Calculated properties

CuScO [P4/nmm] was studied in DFT-r2SCAN, where its formation energy from the elements equals -1.93 eV atom⁻¹.

AgTiNbO5 [#8] was studied in DFT-r2SCAN, where its formation energy from the elements equals -2.49 eV atom⁻¹.

Zn2TiTe4 [#3] was studied in r2SCAN+rVV10, where its theoretical band gap equals 0.00 eV.

cubic perovskite SrCrO3 was studied in DFT-r2SCAN, where its density ρ equals 5.63 g cm⁻³, its energy relative to competing phases equals 23 meV atom⁻¹, its E_coh equals 5.44 eV atom⁻¹ and its DOS at the Fermi level equals 0.45 per eV per atom.

Cu3Au-type MnPd3 was studied in DFT-r2SCAN, where its incompressibility equals 162 GPa.

When BiNbO4 (phase not stated) is measured, the density is 7.297 g/cm³ (from XRD lattice parameters). BiNbO4 [#20] was studied in DFT-r2SCAN, where its density ρ equals 5.62 g cm⁻³ and its E_coh equals 5.51 eV atom⁻¹.

Mn2Co5Sn [Cmmm] was studied in DFT-r2SCAN, where its elastic shear modulus equals 97 GPa and its Young's modulus (Y) equals 246 GPa.

LiMnGe [#216] was studied in DFT-r2SCAN, where its incompressibility equals 55 GPa.